First-principles data

Formula, Theory, Remark, Result
aluminum scandium silicon oxide glass (Al0.58Sc0.22Si0.2O1.6), r²SCAN+rVV10, a learned potential made the glass, average Born dynamical charge of aluminum 2.79 e; average Born dynamical charge of oxygen -1.89 e; average Born dynamical charge of scandium 3.48 e; average Born dynamical charge of silicon 3.21 e
"SiCaON glass (23.8 at.% Si, 18.7 at.% Ca, 39.6 at.% O and 17.8 at.% N)", r²SCAN+rVV10, a learned potential made the glass, average Born dynamical charge of calcium 2.39 e; average Born dynamical charge of nitrogen -2.25 e; average Born dynamical charge of oxygen -1.94 e; average Born dynamical charge of silicon 3.03 e
hafnium titanium zirconium scandium oxide glass (Hf0.49Ti0.23Zr0.16Sc0.12O1.94), r²SCAN+rVV10, a learned potential made the glass, average Born dynamical charge of hafnium 5.10 e; average Born dynamical charge of oxygen -2.52 e; average Born dynamical charge of scandium 3.94 e; average Born dynamical charge of titanium 4.78 e; average Born dynamical charge of zirconium 5.19 e
aluminum zirconium silicon oxide glass (Al0.65Zr0.24Si0.11O1.675), r²SCAN+rVV10, a learned potential made the glass, average Born dynamical charge of aluminum 2.86 e; average Born dynamical charge of oxygen -2.00 e; average Born dynamical charge of silicon 3.28 e; average Born dynamical charge of zirconium 4.68 e
Nb-Te-O glass (cation ratio Nb:Te = 11:89), r²SCAN+rVV10, a learned potential made the glass, average Born dynamical charge of niobium 6.55 e; average Born dynamical charge of oxygen -2.29 e; average Born dynamical charge of tellurium 4.47 e
"HfAlON glass (36.2 at.% Hf, 2.7 at.% Al, 30.6 at.% O and 30.6 at.% N)", r²SCAN+rVV10, a learned potential made the glass, average Born dynamical charge of aluminum 2.96 e; average Born dynamical charge of hafnium 4.88 e; average Born dynamical charge of nitrogen -3.31 e; average Born dynamical charge of oxygen -2.71 e
amorphous Zr76Al24 oxide, r²SCAN+rVV10, a learned potential made the glass, average Born dynamical charge of aluminum 3.01 e; average Born dynamical charge of oxygen -2.43 e; average Born dynamical charge of zirconium 5.06 e
amorphous As32Ge10S58, r²SCAN+rVV10, a learned potential made the glass, average Born dynamical charge of arsenic 1.52 e; average Born dynamical charge of germanium 2.65 e; average Born dynamical charge of sulfur -1.30 e
bismuth tantalum tellurium oxide glass (Bi0.4Ta0.12Te0.48O1.86), r²SCAN+rVV10, a learned potential made the glass, average Born dynamical charge of bismuth 4.45 e; average Born dynamical charge of oxygen -2.40 e; average Born dynamical charge of tantalum 6.27 e; average Born dynamical charge of tellurium 4.07 e
amorphous Hf71Al22Ti7 oxide, r²SCAN+rVV10, a learned potential made the glass, average Born dynamical charge of aluminum 2.99 e; average Born dynamical charge of hafnium 4.96 e; average Born dynamical charge of oxygen -2.39 e; average Born dynamical charge of titanium 4.62 e
"S-Si-Ag glass (24 at.% Si and 20 at.% Ag, balance S)", r²SCAN+rVV10, a learned potential made the glass, average Born dynamical charge of silver 1.00 e; average Born dynamical charge of sulfur -1.51 e; average Born dynamical charge of silicon 2.69 e
amorphous In38Sn36Al18Hf8 oxide, r²SCAN+rVV10, a learned potential made the glass, average Born dynamical charge of aluminum 2.93 e; average Born dynamical charge of hafnium 4.91 e; average Born dynamical charge of indium 3.35 e; average Born dynamical charge of oxygen -2.13 e; average Born dynamical charge of tin 4.09 e
Ta-Bi-O glass (cation ratio Ta:Bi = 83:17), r²SCAN+rVV10, a learned potential made the glass, average Born dynamical charge of bismuth 4.43 e; average Born dynamical charge of oxygen -2.54 e; average Born dynamical charge of tantalum 6.24 e
"AlBSiON glass (21.1 at.% Al, 16.8 at.% B, 5.2 at.% Si, 37.1 at.% O and 20 at.% N)", r²SCAN+rVV10, a learned potential made the glass, average Born dynamical charge of aluminum 2.82 e; average Born dynamical charge of boron 2.07 e; average Born dynamical charge of nitrogen -2.10 e; average Born dynamical charge of oxygen -1.85 e; average Born dynamical charge of silicon 3.17 e
hafnium zirconium titanium aluminum oxide glass (Hf0.3Zr0.25Ti0.23Al0.22O1.89), r²SCAN+rVV10, a learned potential made the glass, average Born dynamical charge of aluminum 3.11 e; average Born dynamical charge of hafnium 5.04 e; average Born dynamical charge of oxygen -2.39 e; average Born dynamical charge of titanium 4.61 e; average Born dynamical charge of zirconium 5.17 e
AsSe6S3 glass, r²SCAN+rVV10, a learned potential made the glass, average Born dynamical charge of arsenic 1.55 e; average Born dynamical charge of sulfur -0.40 e; average Born dynamical charge of selenium -0.06 e
amorphous In72Zn28 oxide, r²SCAN+rVV10, a learned potential made the glass, average Born dynamical charge of indium 3.24 e; average Born dynamical charge of oxygen -2.15 e; average Born dynamical charge of zinc 2.14 e
amorphous (B2O3)0.46(CaO)0.54, r²SCAN+rVV10, a learned potential made the glass, average Born dynamical charge of boron 2.13 e; average Born dynamical charge of calcium 2.38 e; average Born dynamical charge of oxygen -1.68 e
"AlSiON glass (20.9 at.% Al, 16.4 at.% Si, 59.5 at.% O and 3.1 at.% N)", r²SCAN+rVV10, a learned potential made the glass, average Born dynamical charge of aluminum 2.76 e; average Born dynamical charge of nitrogen -2.01 e; average Born dynamical charge of oxygen -1.74 e; average Born dynamical charge of silicon 3.18 e
amorphous Si56Y31B13 oxide, r²SCAN+rVV10, a learned potential made the glass, average Born dynamical charge of boron 2.28 e; average Born dynamical charge of oxygen -1.82 e; average Born dynamical charge of silicon 3.27 e; average Born dynamical charge of yttrium 3.62 e
amorphous Hf90La5Ta5 oxide, r²SCAN+rVV10, a learned potential made the glass, average Born dynamical charge of hafnium 4.98 e; average Born dynamical charge of lanthanum 4.40 e; average Born dynamical charge of oxygen -2.50 e; average Born dynamical charge of tantalum 5.84 e
amorphous Sn56Zn44 oxide, r²SCAN+rVV10, a learned potential made the glass, average Born dynamical charge of oxygen -2.08 e; average Born dynamical charge of tin 4.04 e; average Born dynamical charge of zinc 2.22 e
"Si:H glass (44 at.% H, ρ = 1.948 g/cm³)", r²SCAN+rVV10, a learned potential made the glass, average Born dynamical charge of hydrogen -0.58 e; average Born dynamical charge of silicon 0.46 e
amorphous Si50Sr27Al23 oxide, r²SCAN+rVV10, a learned potential made the glass, average Born dynamical charge of aluminum 2.65 e; average Born dynamical charge of oxygen -1.74 e; average Born dynamical charge of silicon 3.06 e; average Born dynamical charge of strontium 2.43 e
"S-Ge-Te-Se glass (32 at.% Ge, 18 at.% Te and 12 at.% Se, balance S)", r²SCAN+rVV10, a learned potential made the glass, average Born dynamical charge of germanium 2.46 e; average Born dynamical charge of sulfur -1.58 e; average Born dynamical charge of selenium -1.22 e; average Born dynamical charge of tellurium -0.30 e
amorphous Si oxynitride with 78% N, r²SCAN+rVV10, a learned potential made the glass, average Born dynamical charge of nitrogen -2.36 e; average Born dynamical charge of oxygen -2.01 e; average Born dynamical charge of silicon 3.28 e
amorphous Al65Na35 oxide, r²SCAN+rVV10, a learned potential made the glass, average Born dynamical charge of aluminum 2.47 e; average Born dynamical charge of sodium 1.06 e; average Born dynamical charge of oxygen -1.72 e
amorphous Si80Ti20 oxide, r²SCAN+rVV10, a learned potential made the glass; the cells have voids, average Born dynamical charge of oxygen -1.76 e; average Born dynamical charge of silicon 3.43 e; average Born dynamical charge of titanium 3.92 e
silicon germanium phosphorus oxide glass (Si0.64Ge0.31P0.05O2.025), r²SCAN+rVV10, a learned potential made the glass; the cells have voids, average Born dynamical charge of germanium 3.20 e; average Born dynamical charge of oxygen -1.60 e; average Born dynamical charge of phosphorus 3.43 e; average Born dynamical charge of silicon 3.27 e
InGeTe3 glass, r²SCAN+rVV10, a learned potential made the glass, average Born dynamical charge of germanium 2.19 e; average Born dynamical charge of indium 2.96 e; average Born dynamical charge of tellurium -1.72 e
amorphous Hf64Al36 oxynitride with 21% N, r²SCAN+rVV10, a learned potential made the glass, average Born dynamical charge of aluminum 2.96 e; average Born dynamical charge of hafnium 4.75 e; average Born dynamical charge of nitrogen -2.91 e; average Born dynamical charge of oxygen -2.39 e
"SiYAlMgON glass (27.4 at.% Si, 4.1 at.% Y, 3.7 at.% Al, 2.2 at.% Mg, 50 at.% O and 12.5 at.% N)", r²SCAN+rVV10, a learned potential made the glass, average Born dynamical charge of aluminum 2.77 e; average Born dynamical charge of magnesium 2.08 e; average Born dynamical charge of nitrogen -2.15 e; average Born dynamical charge of oxygen -1.83 e; average Born dynamical charge of silicon 3.24 e; average Born dynamical charge of yttrium 3.61 e